DFT results

Ga4 In4 Te19 Tl2 in P-4, (120) surface by r2SCAN -> surface energy 0.22 J/m²
Ag1 Be1 Li1 Si1 Te4 in I-4 by a fit to the RPA's screening (on r2SCAN's bands) -> inverse range of the screening 1.16 Å⁻¹